When rhombohedral Mg₄TeO₇ (space group R3, #146) is calculated with DFT-HSE06 (remark: doubtful: it includes the strain energy of another functional's geometry), the formation energy is -1.4 eV/atom.
When cubic Na₂LiSb (space group F4̄3m, #216) is calculated with r2SCAN+D3(BJ), the formation energy is -0.6 eV/atom.
We ran MACE-MPA-0 (machine-learned potential) on monoclinic Ti₂Ni₃ (space group C2/m, #12) and found that its formation energy is -0.4 eV/atom.
We ran DFT-HSE06 on trigonal Sn₂GePb₉ (space group P3m1, #156) and found that its formation energy is 0.3 eV/atom.